| Compound | Space group | Case | Theory | Remark | Result |
|---|---|---|---|---|---|
| 4H(a)-TaSe2 | - | Re at the Ta position (site 3 of 3), 1 in every 12 substituted | HSE06+D3(BJ) | - | substitution energy 0.91 eV |
| Pd5Au2Zn2 | C2/m | neutral Pd vacancy (next to 2 Au, 6 Pd and 4 Zn), 36-atom cell, from the pure elements | DFT (PBEsol) | - | formation energy 1.11 eV |
| ZnGa5O8 | I-4m2, No. 119 | neutral Ga monovacancy (6-fold site), 28-atom cell, μi = μi(pure element) | DFT (PBEsol) | doubtful: it relaxed to a cell whose proportions differ from the given one's by over 8% | formation energy 2.28 eV |
| CaMg11Pd | P-1, No. 2 | neutral Mg monovacancy (next to 2 Ca, 9 Mg and 1 Pd), simulation box of 26 atoms | r2SCAN meta-GGA | - | density of states within about 0.4 eV of the Fermi level 0.467 states/eV per atom |
| Si7GeSn6 | Imm2, No. 44 | neutral Sn on the Si site (site 5 of 7), 28-atom cell, μi = μi(pure element) | optB88-vdW | doubtful: it includes the strain energy of another functional's geometry | formation energy 0.31 eV |
| TlGeSbBr6 | P312 | (11-20) surface, 7.1 Å film | DFT (PBEsol) | doubtful: the cells may differ in a second way, such as a distortion that only some of them made, so their differences needn't come from the stated change | calculated smallest direct gap 2.118 eV |
| Zr3O2 | R-3c, No. 167 | (10-11)-oriented surface, 13.8 Å thick film | HSE06 hybrid DFT | - | work function 2.81 eV |
| RuIrO4 | I4_1md, No. 109 | (110)-oriented surface, 6.7 Å thick film | DFT (PBEsol) | - | surface energy 2.03 J/m2 |
| MgSiPAs | Cc, No. 9 | - | DFT (PBEsol) | - | transverse speed of sound in a polycrystal 3.124 km/s; elastic Debye temperature 371.7 K |
| Ti3Ru2Sn3 | P-62m | neutral Ru-on-Ti antisite, 24-atom cell, from the pure elements | DFT (PBEsol) | - | formation energy 1.73 eV |
| PrCd2 | - | (10-10) film, about 9 Å thick, with In for the outermost Cd | MGGAC | - | density of states within about 0.2 eV of the Fermi level 1.020 states/eV per atom; spin polarisation near the Fermi level 5.67 %; largest spin moment on one atom 2.281 μB |
| RbAgO2 | C2/c | Se substituting for O, 1 in 16 | MACE-MPA-0 (machine-learned potential) | - | substitution energy 1.26 eV |
| Nb2VMo | Fm-3m, No. 225 | - | DFT (PBEsol) | - | density of states within about 0.2 eV of the Fermi level 1.221 states/eV per atom; mean Fermi velocity 5.049 10⁵ m/s; shear modulus (Hill average) 41.82 GPa; Young's modulus (Hill average) 117.6 GPa; elastic constant C11 314.3 GPa; elastic constant C12 154.9 GPa |
| Mg6Tl3InGa6 | C2, No. 5 | - | MACE-MPA-0 (machine-learned potential) | - | volume 22.2 Å³/atom |
| La2AgAu3Sn4 | P-4m2 | neutral La vacancy, 30-atom cell | HISS | - | density of states within about 0.4 eV of the Fermi level 0.319 states/eV per atom |
| Sn2TiO4 | P42/mbc | Si substituting for Ti, 1 in 4 | r2SCAN meta-GGA | - | lattice constant a 8.463 Å; lattice constant c 5.840 Å; mean distance from the doped site to its 6 nearest neighbours 1.824 Å; change in volume per atom -3.026 % |
| Bi2Sb4STe8 | Cm, No. 8 | nanosheet, layer count 1 | HSE06+D3 | - | cleavage energy 0.24 J/m2 |
| Ba2SrO3 | Immm | - | rigid-ion Morse (force field) | - | volume 19.5 Å³/atom |
| ZrTa2Pt2Se10 | P-3m1, No. 164 | neutral Se monovacancy (site 5 of 5), simulation box of 45 atoms | DFT-LDA | - | density of states within about 0.4 eV of the Fermi level 0.362 states/eV per atom |
| HfSn2Se6 | R-3, No. 148 | Sb at the Se position, 1 in every 24 substituted | r2SCAN+D3(BJ) | - | substitution energy 1.66 eV |
| defect chalcopyrite HgAl2S4 | - | Ge at the Al position (site 2 of 2), 1 in every 16 substituted | r2SCAN+D3(BJ)-ATM | - | net spin moment of the cell 1 μB; largest spin moment on one atom 0.191 μB |
| Zr2TiMnS6 | R3 | Cd substituting for Mn, 1 in 4 | r2SCAN meta-GGA | doubtful | density of states within about 0.4 eV of the Fermi level 0.370 states/eV per atom; spin polarisation near the Fermi level -41.40 %; net spin moment of the cell 7.238 μB; largest spin moment on one atom 4.094 μB |
| La3GeN | P4/mbm, No. 127 | - | r2SCAN meta-GGA | - | lattice constant a 7.022 Å; lattice constant c 5.143 Å; density 6.593 g/cm³; mean distance to the nearest neighbour 2.683 Å; shortest distance between two atoms 2.532 Å |
| Sc3FeIn3Ge2 | P31m, No. 157 | neutral Sc on the Ge site, 27-atom cell, μi = μi(pure element) | PET-OMAD-S (machine-learned potential) | - | formation energy 2.99 eV |